Computed values

r2SCAN+rVV10 with HSE06 band edges gives I41/amd ZrSiO4(100) on F-43m BAs(111)B a valence band discontinuity ΔE_v (positive if higher in ZrSiO₄) of -4.94 eV and a conduction band discontinuity ΔE_c (positive if higher in ZrSiO₄) of -0.21 eV.
r2SCAN+rVV10 predicts that Na(110) on Sr-ended SrHfO3(101) (orthorhombic perovskite structure) (remark: this method failed a lab check: a work of adhesion's change between two substrates) has a work of separation of 0.61 J/m^2, a work of adhesion (lesser of the work of separation and twice the metal surface energy) of 0.53 J/m^2 and a contact angle (CA) of 0 degrees.
r2SCAN with HSE06 band edges predicts that the interface between copper and O-terminated diamond (001) (remark: this method failed its lab check) has a Schottky barrier height for electrons of 3.68 eV and a Schottky barrier height for holes of 1.62 eV.
r2SCAN+rVV10 gives Zn(0001) on Pt2Si(101) (ThH2 structure) (remark: this method failed its lab check) a work of separation of 2.16 J/m^2, a work of adhesion (lesser of the work of separation and twice the metal surface energy) of 1.15 J/m^2 and a contact angle (CA) of 0 degrees.